{"compound": "Ru solute at the Σ5 (310)[001] STGB in bcc Mo", "system": "substituting for Mo, 3.19 solute atoms per nm²", "method": "PBEsol + Landauer transport", "remark": "the same calculation in r2SCAN missed its lab check on pure metals' clean boundaries; may not be converged", "change in specific resistance relative to the clean grain boundary [fΩ m²]": 0.092, "areal resistance [fΩ m²]": 0.730, "average electron reflection coefficient [%]": 48.0, "Landauer G/A [×10¹⁵ S/m²]": 0.6580}
{"compound": "Mo at the symmetric Σ9 (221)[1-10] tilt GB in Cu (fcc)", "system": "substituting for Cu, 1.3 solute atoms per nm²", "method": "LDA + Landauer transport", "remark": "the same calculation in r2SCAN missed its lab check on pure metals' clean boundaries; what a magnetic solute adds depends strongly on the functional; the functionals differ on the solute's moment; may not be converged; its magnetic state is unsure", "change in specific resistance relative to the clean grain boundary [fΩ m²]": 0.313, "areal resistance [fΩ m²]": 0.556, "average electron reflection coefficient [%]": 38.8, "Landauer G/A [×10¹⁵ S/m²]": 0.6977}
{"compound": "F at the Σ5 (310)[001] symmetric tilt grain boundary in fcc Ir", "system": "substituting for Ir, 1.07 solute atoms per nm²", "method": "LAK + Landauer transport", "remark": "the same calculation in r2SCAN missed its lab check on pure metals' clean boundaries; may not be converged", "change in specific resistance relative to the clean grain boundary [fΩ m²]": 0.012, "areal resistance [fΩ m²]": 0.832, "average electron reflection coefficient [%]": 62.6, "Landauer G/A [×10¹⁵ S/m²]": 0.7526}
{"compound": "Ta at the (10-11)[1-210] symmetric tilt grain boundary in hcp Ru", "system": "substituting for Ru, 2.53 solute atoms per nm²", "method": "LAK + Landauer transport", "remark": "the same calculation in r2SCAN missed its lab check on pure metals' clean boundaries; may not be converged", "change in specific resistance relative to the clean grain boundary [fΩ m²]": 0.13, "areal resistance [fΩ m²]": 0.418, "average electron reflection coefficient [%]": 40.5, "Landauer G/A [×10¹⁵ S/m²]": 0.9697}
{"compound": "asymmetric 52.2° Σ75 CSL boundary (3 -4 0)/(2 -11 10) decorated with oxygen in RuAl (structure type CsCl)", "system": "lowest arrangement found, 1.5 solute atoms per nm²", "method": "PBEsol + Landauer transport", "remark": "the same calculation in r2SCAN missed its lab check on pure metals' clean boundaries", "change in specific resistance relative to the clean grain boundary [fΩ m²]": 0.162, "areal resistance [fΩ m²]": 1.44, "average electron reflection coefficient, incident from the (3 -4 0) grain [%]": 66.2, "average electron reflection coefficient, incident from the (2 -11 10) grain [%]": 66.3, "Landauer G/A [×10¹⁵ S/m²]": 0.4598}
{"compound": "substitutional Ni on Al sites at the Σ3 (112)[1-10] STGB in CsCl-structured NiAl", "system": "1.24 solute atoms per nm²", "method": "LAK + Landauer transport", "remark": "the same calculation in r2SCAN missed its lab check on pure metals' clean boundaries; may not be converged", "change in specific resistance relative to the clean grain boundary [fΩ m²]": 0.068, "areal resistance [fΩ m²]": 0.374, "average electron reflection coefficient [%]": 28.1, "Landauer G/A [×10¹⁵ S/m²]": 0.7517}
{"compound": "Ti at the coherent twin boundary of a Σ3 (111)[1-10] symmetric tilt bicrystal of fcc Rh", "system": "substituting for Rh, 5.33 solute atoms per nm²", "method": "r2SCAN + Landauer transport", "remark": "this method missed its lab check on pure metals' clean boundaries; may not be converged", "change in specific resistance relative to the clean grain boundary [fΩ m²]": 0.239, "areal resistance [fΩ m²]": 0.313, "average electron reflection coefficient [%]": 40.9, "Landauer G/A [×10¹⁵ S/m²]": 1.310}
{"compound": "Σ11 (113) symmetric tilt grain boundary about the [1-10] axis in fluorite CoSi2, with Cl substituting for Co", "system": "1.07 solute atoms per nm²", "method": "r2SCAN + Landauer transport", "remark": "this method missed its lab check on pure metals' clean boundaries", "change in specific resistance relative to the clean grain boundary [fΩ m²]": 0.24, "areal resistance [fΩ m²]": 2.21, "average electron reflection coefficient [%]": 63.9, "Landauer G/A [×10¹⁵ S/m²]": 0.2893}